DFT results

[PET-OMAD-S (machine-learned potential)] Ag₄Cu₄ZnCd₃ (Pmm2): max. Γ phonon freq. (computed cell) = 294.5 cm-1
[PBE] TiBr3, Te substituting for Br in a sheet, 4.17% Te: net spin magnetisation per cell = 7 Bohr magnetons, largest atomic spin magnetic moment = 0.767 Bohr magnetons
[PBEsol] pyrite-type nickel disulphide (Pa-3), (001) surface, 8.3 Å thick film: work function φ = 4.94 eV
[r²SCAN] ZrCuSiAs (P4/nmm), substitutional Sn impurity at the As site, 1 in every 8 substituted: a-axis lattice constant = 3.680 Å, lattice constant c = 9.682 Å, mean dopant-site bond length (CN = 8) = 2.722 Å, ΔV/V (per-atom volumes) = 1.301 %
[HSE06@PBE] CsRbGa2S4 (C2): calculated lowest direct band-gap energy E_dir = 3.945 eV
[PBE] Mo₃WSi₈ (Immm), (010) surface, 7.8 Å thick film: DOS within ~0.2 eV of EF = 0.545 states/eV per atom
[r2SCAN+rVV10] Ba₂CoWO₆ (Fm-3m), neutral Co self-interstitial, calculated in a cell of 30 atoms (remark: doubtful): DOS within ~0.4 eV of EF = 0.133 states/eV per atom, spin polarization near the Fermi level = -85.26 %
[r²SCAN] PtNiSi₂ (Pmc2₁), (010) surface, 11.5 Å thick film: DOS within ~0.2 eV of EF = 0.477 states/eV per atom